Simulation summary

## IrAl5 (space group I4/mcm)
TM results
cell volume per atom: 16.3 Å3/atom

## Ti8Pb3Ge (space group Imm2)
vdW-DF3-opt2 results
D(E) averaged from about 0.4 eV below to about 0.4 eV above EF: 1.048 states/eV per atom

## Hf2FeRh (space group P4/mmm)
r²SCAN+rVV10 results
D(E) averaged from about 0.2 eV below to about 0.2 eV above EF: 0.509 states/eV per atom
Fermi-surface average of vF: 4.718 10⁵ m/s
electron spin polarization in an energy window around EF: 40.09 %
maximum atom-resolved spin moment: 1.525 μB

## Al2NP (space group P3m1)
rSCAN results
cell volume per atom: 15.0 Å3/atom

## LaYCo (space group Immm)
r²SCAN-L results
remark: doubtful: the average over energy may be far from the value at the Fermi level itself, and can even change the other way
D(E) averaged from about 0.2 eV below to about 0.2 eV above EF: 0.947 states/eV per atom

## SrCaHf2N4 (space group P4mm), ε_biax = -0.8% in the (001) plane
DFT-PBEsol results
calculated Eg: 1.58 eV

## WRu4Al3 (space group I4/mmm), -2.25% uniaxial strain along [100], other dimensions held
hybrid DFT (HSE06) results
D(E) averaged from about 0.2 eV below to about 0.2 eV above EF: 0.199 states/eV per atom
σ (uniaxial, tension positive): -11.20 GPa

## LaYCu2Ga2 (space group P-3m1), in the LaYCu2Si2 lattice
DFT (r2SCAN) results
ρ0 × λ (∥ c): 12.98 10⁻¹⁶ Ω m²